{"compound": "hexagonal N3Nb2Ti", "space_group": "P-6m2, hexagonal", "method": "SevenNet-0 (machine-learned potential)", "VRH shear modulus G [GPa]": 139.6, "VRH-averaged elastic modulus E [GPa]": 366.7, "c11 [GPa]": 497.8, "c12 [GPa]": 246.4, "c13 [GPa]": 186.3, "c33 [GPa]": 744.5}
{"compound": "tetragonal Ca2GaNi3Si4", "space_group": "P-4m2, tetragonal", "method": "PBEsol", "DOS within ~0.4 eV of E_F [states/eV per atom]": 0.399}
{"compound": "tetragonal InPd2Pt", "space_group": "P4/mmm, tetragonal", "system": "Au at the Pd position, doped with 25% gold", "method": "TM", "DOS within ~0.4 eV of E_F [states/eV per atom]": 0.559}
{"compound": "triclinic Ag3CuS8Sn2Zn2", "space_group": "P1, triclinic", "method": "r²SCAN+SOC", "ΔE_mix vs. Pmc21 Cu2ZnSnS4 and Pmc21 Ag2ZnSnS4 [meV atom⁻¹]": 5.959}
{"compound": "hexagonal BiMg14Nb", "space_group": "P-6m2, hexagonal", "method": "r²SCAN", "DOS within ~0.4 eV of E_F [states/eV per atom]": 0.464}
{"compound": "rhombohedral In7P6Sb", "space_group": "R3m, rhombohedral", "system": "neutral interstitial P, calculated in a cell of 42 atoms", "method": "r²SCAN", "largest atomic shift in the host crystal [Å]": 1.570}
{"compound": "trigonal S7SeSn2Ta2", "space_group": "P3m1, trigonal", "system": "neutral S-on-Sn antisite defect (site 2 of 2), relative to the pure elements, supercell of 48 atoms", "method": "SevenNet-l3i5 (machine-learned potential)", "remark": "doubtful: it includes the strain energy of another functional's geometry", "ΔE_f [eV]": 3.25}
{"compound": "monoclinic BrHK2O", "space_group": "P21/m, monoclinic", "system": "(100) slab, 12.6 Å thin film", "method": "LDA", "remark": "doubtful: it includes the strain energy of another functional's geometry", "surface energy [J m⁻²]": 0.27}
{"compound": "triclinic Ag4Al3", "space_group": "P1, triclinic", "system": "neutral B in an interstitial position, in the aluminum-rich limit, using a cell of 28 atoms", "method": "PBEsol", "ΔE_f [eV]": 1.07}
{"compound": "Ba3In3Ga2", "space_group": "P63/mmc", "system": "neutral In vacancy, 32-atom cell, from the pure elements", "method": "PBEsol", "ΔE_f [eV]": 1.56}
{"compound": "tetragonal N2ScY", "space_group": "I41/amd, tetragonal", "system": "(001) slab, 13.9 Å thin film", "method": "rev-vdW-DF2", "electron affinity [eV]": 3.46}
{"compound": "orthorhombic Al2La3Sn2", "space_group": "Immm, orthorhombic", "system": "(100) slab, 11.0 Å thin film", "method": "WC", "DOS within ~0.2 eV of E_F [states/eV per atom]": 0.993}
{"compound": "Fr2SnI4", "space_group": "I4/mmm", "system": "(100) surface, 12.3 Å film", "method": "MS0", "electron affinity [eV]": 3.30}
{"compound": "tetragonal CrN2NbW2", "space_group": "P4mm, tetragonal", "method": "r²SCAN", "net spin moment [μB/atom]": 0.32}
{"compound": "monoclinic As6CoPd", "space_group": "C2/m, monoclinic", "system": "(110) slab, 8.9 Å thin film", "method": "HSE06", "DOS within ~0.2 eV of E_F [states/eV per atom]": 0.196}
{"compound": "rhombohedral C5Ta2Ti2W", "space_group": "R3m, rhombohedral", "system": "neutral interstitial C, calculated in a cell of 40 atoms", "method": "r²SCAN", "largest atomic shift in the host crystal [Å]": 0.594}